r2SCAN on r2SCAN+rVV10 geometries gives one NO molecule in phosphosilicate glass with one P to eight Si (modelled as Si32P4O74) (at one cell's bottleneck, in a ring of 6 Si, 2 P and 8 O atoms, centred 1.5 Å from the nearest atom of the undisturbed glass, closest contact N to O 2.16 Å) (remark: not checked against measurements; the glass is a bond-switching model; the search can miss sites where the gas takes an electron or reacts) a permeation barrier (highest point on the lowest-barrier path through the glass, relative to the free gas) of 1.05 eV and a bottleneck energy of the easiest diffusion path through the glass, relative to the most stable site of 1.14 eV.
r2SCAN+rVV10 gives one Ne atom in LaAlO$_3$ in non-crystalline form (at one cell's bottleneck, in a ring of 2 Al, 2 La and 4 O atoms, centred 1.35 Å from the nearest atom of the undisturbed glass, closest contact Ne to O 2.32 Å) (remark: not checked against measurements; a learned potential made the glass; bonds of the glass change; the top is approximate, as no saddle converged) a permeation barrier (highest point on the lowest-barrier path through the glass, relative to the free gas) of 1.96 eV, a bottleneck energy of the easiest diffusion path through the glass, relative to the most stable site of 1.70 eV and a zero-point energy correction to the permeation barrier of 0.04 eV.
rev-vdW-DF2 on r2SCAN+rVV10 geometries predicts that one Ne atom in Ta$_2$O$_5$ in non-crystalline form (at one cell's bottleneck, in a ring of 5 Ta and 5 O atoms, centred 1.82 Å from the nearest atom of the undisturbed glass, closest contact Ne to O 2.48 Å) (remark: not checked against measurements; a learned potential made the glass; the top is approximate, as no saddle converged) has a permeation barrier (highest point on the lowest-barrier path through the glass, relative to the free gas) of 0.62 eV and a bottleneck energy of the easiest diffusion path through the glass, relative to the most stable site of 0.66 eV.
rev-vdW-DF2 on r2SCAN+rVV10 geometries gives one H2O molecule in MgSiO$_3$ in non-crystalline form (at one cell's bottleneck, in a ring of 1 Mg, 4 Si and 5 O atoms, centred 1.8 Å from the nearest atom of the undisturbed glass, closest contact H to O 1.57 Å) (remark: not checked against measurements; a learned potential made the glass; bonds of the glass change; for the intact gas, which may also react with the glass; a lower path may be missing) a permeation barrier (highest point on the lowest-barrier path through the glass, relative to the free gas) of 1.58 eV and a bottleneck energy of the easiest diffusion path through the glass, relative to the most stable site of 2.79 eV.
r2SCAN on r2SCAN+rVV10 geometries gives one H2 molecule in amorphous In2O3 (at one cell's bottleneck, in a ring of 4 In and 4 O atoms, centred 1.74 Å from the nearest atom of the undisturbed glass, closest contact H to O 1.67 Å) (remark: not checked against measurements; a learned potential made the glass; bonds of the glass change; for the intact gas, which may also react with the glass) a permeation barrier (highest point on the lowest-barrier path through the glass, relative to the free gas) of 2.15 eV and a bottleneck energy of the easiest diffusion path through the glass, relative to the most stable site of 2.10 eV.
PBE0-D3(BJ) on r2SCAN+rVV10 geometries predicts that one Cl2 molecule in regular-density glassy SiO$_2$ (structure created by bond switching) (at one cell's bottleneck, in a ring of 7 Si and 7 O atoms, centred 1.94 Å from the nearest atom of the undisturbed glass, closest contact Cl to O 2.66 Å) (remark: not checked against measurements; the glass is a bond-switching model) has a permeation barrier (highest point on the lowest-barrier path through the glass, relative to the free gas) of 1.84 eV and a bottleneck energy of the easiest diffusion path through the glass, relative to the most stable site of 2.39 eV.
r2SCAN on r2SCAN+rVV10 geometries predicts that one N2 molecule in amorphous GeO2 (at one cell's bottleneck, in a ring of 7 Ge and 7 O atoms, centred 2.2 Å from the nearest atom of the undisturbed glass, closest contact N to O 2.55 Å) (remark: not checked against measurements; a learned potential made the glass) has a permeation barrier (highest point on the lowest-barrier path through the glass, relative to the free gas) of 0.91 eV and a bottleneck energy of the easiest diffusion path through the glass, relative to the most stable site of 0.93 eV.
PBE0-D3(BJ) on r2SCAN+rVV10 geometries predicts that one triplet O2 molecule in amorphous Al3O3N (remark: not checked against measurements; a learned potential made the glass; the search can miss sites where the gas takes an electron or reacts; for the intact gas, which may also react with the glass; may be too low, as a cell with no path isn't counted; in some cells the gas reacts beyond the saddle, or the gas is partly an ion, which semilocal DFT favours, or some of the gas's spin passes to the glass, or the barrier is only a lower bound for its path, or a lower path may be missing) has an energy barrier for permeation from the gas phase to the highest saddle point on the most favourable path through the glass, median across 4 simulation cells of 4.94 eV.
r2SCAN on r2SCAN+rVV10 geometries gives one N2 molecule in La$_2$Si$_2$O$_7$ in non-crystalline form (remark: not checked against measurements; a learned potential made the glass; in some cells a lower path may be missing, or what the saddle joins is unconfirmed, or the top is approximate, as no saddle converged, or the barrier is only a lower bound for its path, or one of the path's saddles is unconfirmed, so the barrier may be too low) an energy barrier for permeation from the gas phase to the highest saddle point on the most favourable path through the glass, median across 5 simulation cells of 2.70 eV.
PBE0-D3(BJ) on r2SCAN+rVV10 geometries predicts that one He atom in amorphous Ta3N5 (at one cell's bottleneck, in a ring of 4 Ta and 4 N atoms, centred 1.66 Å from the nearest atom of the undisturbed glass, closest contact He to N 1.94 Å) (remark: not checked against measurements; a learned potential made the glass) has a permeation barrier (highest point on the lowest-barrier path through the glass, relative to the free gas) of 1.90 eV.
PBE0-D3(BJ) on r2SCAN+rVV10 geometries predicts that one Ar atom in amorphous SiOₓ with x = 1.5 (modelled as Si44O66) (at one cell's bottleneck, in a ring of 7 Si and 5 O atoms, centred 2.28 Å from the nearest atom of the undisturbed glass, closest contact Ar to O 2.66 Å) (remark: not checked against measurements; the glass is a bond-switching model; the top is approximate, as no saddle converged) has a permeation barrier (highest point on the lowest-barrier path through the glass, relative to the free gas) of 1.40 eV and a bottleneck energy of the easiest diffusion path through the glass, relative to the most stable site of 1.58 eV.
rev-vdW-DF2 on r2SCAN+rVV10 geometries predicts that one NO molecule in As$_2$Se$_3$ in non-crystalline form (at one cell's bottleneck, centred 1.83 Å from the nearest atom of the undisturbed glass, closest contact N to Se 2.56 Å) (remark: not checked against measurements; a learned potential made the glass; the search can miss sites where the gas takes an electron or reacts; a lower path may be missing) has a permeation barrier (highest point on the lowest-barrier path through the glass, relative to the free gas) of 0.43 eV and a bottleneck energy of the easiest diffusion path through the glass, relative to the most stable site of 0.76 eV.
r2SCAN+rVV10 predicts that one Xe atom in GeSe$_2$ in non-crystalline form (remark: not checked against measurements; a learned potential made the glass; in some cells what the saddle joins is unconfirmed, or counted from a lower form of the glass, or the top is approximate, as no saddle converged) has an energy barrier for permeation from the gas phase to the highest saddle point on the most favourable path through the glass, median across 5 simulation cells of 1.24 eV, a zero-point-corrected permeation barrier (maximum along the most favorable pathway through the glass, referenced to the isolated gas-phase species, median of 5 simulation cells) of 1.25 eV, an overall diffusion barrier along the optimal minimum-energy path (MEP) through the glass, referenced to the lowest-energy site (5-cell median) of 1.33 eV and a ZPE-corrected diffusion barrier (highest point on the lowest-barrier path through the glass, relative to the most stable site, median of 5 cells) of 1.33 eV.
r2SCAN+rVV10 gives one triplet O2 molecule in HfO$_2$ in non-crystalline form (at one cell's bottleneck, centred 1.52 Å from the nearest atom of the undisturbed glass, closest contact O to O 2.11 Å) (remark: not checked against measurements; a learned potential made the glass; bonds of the glass change; the search can miss sites where the gas takes an electron or reacts; for the intact gas, which may also react with the glass; the gas only turns or shifts at the saddle; the gas is partly an ion, which semilocal DFT favours; some of the gas's spin passes to the glass; a lower path may be missing) a permeation barrier (highest point on the lowest-barrier path through the glass, relative to the free gas) of 3.76 eV, a bottleneck energy of the easiest diffusion path through the glass, relative to the most stable site of 2.04 eV and a zero-point energy correction to the permeation barrier of 0.05 eV.
PBE0-D3(BJ) on r2SCAN+rVV10 geometries predicts that one N2 molecule in MgAl$_2$O$_4$ in non-crystalline form (at one cell's bottleneck, in a ring of 5 Al, 1 Mg and 6 O atoms, centred 1.71 Å from the nearest atom of the undisturbed glass, closest contact N to O 2.21 Å) (remark: not checked against measurements; a learned potential made the glass; bonds of the glass change; the gas is partly an ion, which semilocal DFT favours; a lower path may be missing) has a permeation barrier (highest point on the lowest-barrier path through the glass, relative to the free gas) of 3.84 eV and a bottleneck energy of the easiest diffusion path through the glass, relative to the most stable site of 3.13 eV.
PBE0-D3(BJ) on r2SCAN+rVV10 geometries predicts that one Cl2 molecule in amorphous SiO2 with one OH group to six Si (modelled as Si36O75H6) (at one cell's bottleneck, in a ring of 11 Si and 11 O atoms, centred 2.07 Å from the nearest atom of the undisturbed glass, closest contact Cl to O 2.68 Å) (remark: not checked against measurements; the glass is a bond-switching model; counted from a lower form of the glass; a lower path may be missing) has a permeation barrier (highest point on the lowest-barrier path through the glass, relative to the free gas) of 2.06 eV and a bottleneck energy of the easiest diffusion path through the glass, relative to the most stable site of 2.33 eV.
r2SCAN on r2SCAN+rVV10 geometries predicts that one NH3 molecule in borophosphosilicate glass with a 3:2:14 molar ratio of boron to phosphorus to silicon (model composition Si$_{28}$B$_6$P$_4$O$_{75}$) (at one cell's bottleneck, in a ring of 9 Si, 1 B, 2 P and 12 O atoms, centred 2.25 Å from the nearest atom of the undisturbed glass, closest contact H to O 2.10 Å) (remark: not checked against measurements; the glass is a bond-switching model; the barrier is only a lower bound for its path; a lower path may be missing) has a permeation barrier (highest point on the lowest-barrier path through the glass, relative to the free gas) of 0.33 eV and a bottleneck energy of the easiest diffusion path through the glass, relative to the most stable site of 1.55 eV.
r2SCAN on r2SCAN+rVV10 geometries gives one Ar atom in amorphous ZrSiO4 (at one cell's bottleneck, in a ring of 3 Zr, 3 Si and 6 O atoms, centred 0.77 Å from the nearest atom of the undisturbed glass, closest contact Ar to O 2.54 Å) (remark: not checked against measurements; a learned potential made the glass; bonds of the glass change) a permeation barrier (highest point on the lowest-barrier path through the glass, relative to the free gas) of 4.17 eV and a bottleneck energy of the easiest diffusion path through the glass, relative to the most stable site of 3.42 eV.
r2SCAN+rVV10 gives one Ar atom in TiSi$_2$O$_6$ in non-crystalline form (remark: not checked against measurements; a learned potential made the glass) an energy barrier for permeation from the gas phase to the highest saddle point on the most favourable path through the glass, median across 5 simulation cells of 1.30 eV and a zero-point-corrected permeation barrier (maximum along the most favorable pathway through the glass, referenced to the isolated gas-phase species, median of 5 simulation cells) of 1.33 eV.
r2SCAN on r2SCAN+rVV10 geometries gives one Ne atom in Sc$_2$O$_3$ in non-crystalline form (at one cell's bottleneck, in a ring of 5 Sc and 5 O atoms, centred 1.52 Å from the nearest atom of the undisturbed glass, closest contact Ne to Sc 2.18 Å) (remark: not checked against measurements; a learned potential made the glass; bonds of the glass change; one of the path's saddles is unconfirmed, so the barrier may be too low; a lower path may be missing) a permeation barrier (highest point on the lowest-barrier path through the glass, relative to the free gas) of 2.81 eV and a bottleneck energy of the easiest diffusion path through the glass, relative to the most stable site of 2.38 eV.
r2SCAN+rVV10 predicts that one H2 molecule in Hf$_2$Si$_2$O$_5$N$_2$ in non-crystalline form (at one cell's bottleneck, in a ring of 1 Hf, 5 Si, 4 N and 2 O atoms, centred 1.98 Å from the nearest atom of the undisturbed glass, closest contact H to O 2.15 Å) (remark: not checked against measurements; a learned potential made the glass) has a permeation barrier (highest point on the lowest-barrier path through the glass, relative to the free gas) of 0.90 eV, a bottleneck energy of the easiest diffusion path through the glass, relative to the most stable site of 0.91 eV and a zero-point energy correction to the permeation barrier of 0.14 eV.
PBE0-D3(BJ) on r2SCAN+rVV10 geometries predicts that one He atom in Na$_2$Si$_2$O$_5$ in non-crystalline form (at one cell's bottleneck, in a ring of 2 Na, 4 Si and 6 O atoms, centred 1.56 Å from the nearest atom of the undisturbed glass, closest contact He to Na 2.22 Å) (remark: not checked against measurements; a learned potential made the glass; bonds of the glass change) has a permeation barrier (highest point on the lowest-barrier path through the glass, relative to the free gas) of 0.63 eV and a bottleneck energy of the easiest diffusion path through the glass, relative to the most stable site of 0.65 eV.
r2SCAN on r2SCAN+rVV10 geometries gives one H2 molecule in amorphous CaMgSi2O6 (at one cell's bottleneck, in a ring of 1 Ca, 2 Mg, 2 Si and 5 O atoms, centred 1.73 Å from the nearest atom of the undisturbed glass, closest contact H to O 1.81 Å) (remark: not checked against measurements; a learned potential made the glass) a permeation barrier (highest point on the lowest-barrier path through the glass, relative to the free gas) of 1.48 eV and a bottleneck energy of the easiest diffusion path through the glass, relative to the most stable site of 1.35 eV.